First-principles data

Mg2 O6 Si1 Sn1 [R3] by rigid-ion Morse (force field) => lowest q = 0 optical phonon frequency ν_opt (minus sign if imaginary) 186.0 1/cm
yttrium thiophosphate (YPS4) [I-4] by DFT-PBE (remark: without LO-TO splitting) => maximum zone-center phonon frequency (no LO-TO splitting) 531 1/cm
Ge2 Ni3 Pt1 Si2 [Pm] by SevenNet-0 (machine-learned potential) (remark: without LO-TO splitting) => maximum zone-center phonon frequency (no LO-TO splitting) 360 1/cm
O2 Pb1 Se1 Zr1 [P4/mmm], at 3 GPa by DFT-PBEsol => cell parameter a 4.113 Å, lattice parameter c 5.343 Å, theoretical density 7.520 g/cm³, mean distance to the closest neighbouring atom 2.350 Å, shortest center-to-vertex distance in the Pb coordination polyhedron 2.909 Å, distance from Pb to its farthest first-shell neighbor 2.909 Å
tungsten cobalt nickel silicide W2CoNiSi8 [P2/m] by DFT-PBE => mean bond length between the W site and its 8 nearest neighbours 2.592 Å
lithium silver chloride LiAg3Cl4 [P-43m] by DFT-PBE => cell parameter a 5.915 Å, theoretical density 3.791 g/cm³, mean distance to the closest neighbouring atom 2.486 Å, shortest center-to-vertex distance in the Cl coordination polyhedron 2.408 Å, distance from Cl to its farthest first-shell neighbor 2.616 Å
Mo2SSe3, sheet, +1.6% biaxial strain in its plane by GLLB-SC => electron band mass 0.42 m0
gadolinium rhodium silicide GdRh3Si7 [R-3c] by PBE+U => formation energy -0.67 eV/atom
intermetallic HfZrTi2W8 [P3m1], (0001) plane strained biaxially by +2.4% by PET-MAD-S 1.6 (machine-learned potential) => V/N 18.3 Å³ per atom
Hf2 S2 Se4 Zr1, two-dimensional structure by DFT (LDA) => harmonic mean of the directional hole effective masses 0.190 m0
Ge1 S2 Se2 Sn1, two-dimensional structure, -2.4% uniaxial strain along the shortest lattice vector by DFT-PBEsol => CBM depth below vacuum 5.53 eV
intermetallic AgAl [R-3m], (0001) plane strained biaxially by +1.2% by DFT-PBE => average DOS within approximately ±0.2 eV of the Fermi level 0.339 states/eV per atom, mean Fermi speed 10.14 10⁵ m/s